Computed values

| Crystal | Symmetry | Case | Method | Remark | Result |
|---|---|---|---|---|---|
| Hf<sub>2</sub>Ta<sub>5</sub>NbC<sub>8</sub> | R3m | - | PET-MAD-S 1.6 (machine-learned potential) | - | single-crystal elastic constant C44 203.5 GPa; ν<sub>H</sub> 0.248 |
| BaNb7O9 | P4/mmm | Zr substituting for Nb (site 3 of 3), 1 in 14 | r²SCAN | - | substitutional energy -0.88 eV |
| Ba<sub>2</sub>Pt<sub>2</sub>Al(11-20) surface | R-3m | d<sub>slab</sub> = 4.4 Å | HSE06 | - | computed band gap 0.00 eV |
| Sr<sub>2</sub>Y<sub>2</sub>O<sub>5</sub> | C2/m | - | MACE-MPA-0 (machine-learned potential) | - | G<sub>VRH</sub> 47.91 GPa; E<sub>VRH</sub> 124.8 GPa; largest normal-mode wavenumber at the simulation cell's Brillouin-zone center 500.8 cm⁻¹; ν<sub>H</sub> 0.302; speed of sound (longitudinal, polycrystalline) 5.907 km s⁻¹; polycrystalline shear wave velocity 3.144 km s⁻¹ |
| RuIrS<sub>4</sub> | P2<sub>1</sub>/c | - | PBEsol | - | mean density of states in a window of roughly ±0.4 eV centred on E<sub>F</sub> 0.514 states/eV per atom; G<sub>VRH</sub> 120.6 GPa; E<sub>VRH</sub> 298.7 GPa; largest normal-mode wavenumber at the simulation cell's Brillouin-zone center 429.9 cm⁻¹; mixing energy relative to IrS<sub>2</sub> and RuS<sub>2</sub> in the Pa-3 structure 1.129 meV/atom; ν<sub>H</sub> 0.239 |
| Li<sub>3</sub>AcAsP | C2/m | - | HSE06 | - | computed band gap 1.16 eV |
| Zr<sub>2</sub>VCo<sub>3</sub> | R-3m | - | optB88-vdW | - | E<sub>form</sub> -0.38 eV/atom |
| In<sub>2</sub>AlN<sub>2</sub>As | Imm2 | neutral N-on-As antisite defect, 30-atom supercell, elemental reference states | r²SCAN | - | ΔE<sub>f</sub> -0.12 eV |
| AuBiTe | P2<sub>1</sub>3 | - | PET-OMat-S (machine-learned potential) | - | speed of sound (longitudinal, polycrystalline) 2.496 km s⁻¹; polycrystalline shear wave velocity 0.874 km s⁻¹; θ<sub>D</sub> from the mean sound velocity 96.60 K |
| Ba<sub>2</sub>NCl | R-3m | I-for-Cl substitution, 1/7 substitution | HSE06 | - | computed largest E<sub>g</sub> near the Fermi energy 1.948 eV; computed energy of the lowest unoccupied state relative to the highest occupied state 1.948 eV |
| zircon (ZrSiO<sub>4</sub>) | - | Be-for-Si substitution, 25% Be doping | PBEsol | - | net spin magnetisation per cell 2 μB; maximum local spin moment 0.313 μB |
| Sc2Pd2Sn | R-3m | (0001) surface, 9.8 Å film | PBEsol | - | E<sub>surf</sub> 1.45 J/m^2 |
| MgLu<sub>3</sub>Rh<sub>3</sub>Cu<sub>2</sub> | Amm2 | - | r²SCAN | - | computed band gap 0.00 eV |
| In<sub>4</sub>GaTe<sub>3</sub>Se<sub>2</sub>(010) surface | R3m | d<sub>slab</sub> = 4.2 Å | PBEsol | - | average distance from each atom to its closest neighbor 2.778 angstrom; distance between the top and bottom atomic planes of the slab 2.857 angstrom; minimum interatomic distance 2.630 angstrom |
| W<sub>5</sub>Mo(100) surface | C2/m | d<sub>slab</sub> = 18.9 Å | optB88-vdW | - | electron work function 4.44 eV |
| SrCa<sub>2</sub>Al | - | thin (110)-oriented layer, about 8 Å thick, orientation given in the ordered crystal's axes, with scandium in place of the outermost calcium | PBEsol | - | electron work function 3.12 eV |
| TaPt4Zn3 | P4/mmm | - | r2SCAN+SOC | - | mean density of states in a window of roughly ±0.4 eV centred on E<sub>F</sub> 0.324 states/eV per atom |
| MgAl<sub>2</sub>TiO<sub>6</sub> | R3 | S-for-O substitution (site 1 of 2), 1/24 substitution | HSE06 | - | computed largest E<sub>g</sub> near the Fermi energy 3.960 eV; computed energy of the lowest unoccupied state relative to the highest occupied state 3.960 eV |
| Sn<sub>4</sub>AsTe<sub>2</sub>S | P2/m | neutral Sn interstitial, 32-atom supercell, elemental reference states | PBEsol | - | ΔE<sub>f</sub> 1.40 eV |
| TiNi3Zn2 | P-3m1 | - | HSE06 | - | mean density of states in a window of roughly ±0.4 eV centred on E<sub>F</sub> 0.506 states/eV per atom |
| Ag<sub>2</sub>Cu | P4/nmm | - | HISS | - | mean density of states in a window of roughly ±0.2 eV centred on E<sub>F</sub> 0.227 states/eV per atom |
| hexagonal Ni<sub>3</sub>In | - | Y-for-In substitution, 1/6 substitution | r²SCAN | - | mean density of states in a window of roughly ±0.4 eV centred on E<sub>F</sub> 0.844 states/eV per atom; net spin magnetisation per cell 3.887 μB; maximum local spin moment 0.272 μB |
| Cu8Ge | I4/mmm | (100) surface, 3.8 Å film | r2SCAN+SOC | doubtful | mean density of states in a window of roughly ±0.2 eV centred on E<sub>F</sub> 0.353 states/eV per atom |
| CuZn<sub>2</sub>P<sub>2</sub>O<sub>8</sub> | P-1 | - | PBEsol | - | cell volume per atom 11.1 Å3/atom |